With transition-state theory on r²SCAN+rVV10, we obtain for one N2 molecule in non-crystalline TiSi2O6 (at one cell's bottleneck, in a ring of 2 Ti, 4 Si and 6 O atoms, centred 1.89 Å from the nearest atom of the undisturbed glass, closest contact N to O 2.52 Å) (remark: not checked against measurements; a learned potential made the glass; uncertain by an order of magnitude or more; a real film may be far more permeable) a log₁₀[P/(mol m⁻¹ s⁻¹ Pa⁻¹)] (that cell, dilute gas, 25 °C) of -33.8, a log₁₀[P/(mol m⁻¹ s⁻¹ Pa⁻¹)] (that cell, dilute gas, 200 °C) of -27.0, a log₁₀[P/(mol m⁻¹ s⁻¹ Pa⁻¹)] (that cell, dilute gas, 400 °C) of -23.5 and a log₁₀[P/(mol m⁻¹ s⁻¹ Pa⁻¹)] (that cell, dilute gas, 900 °C) of -19.8.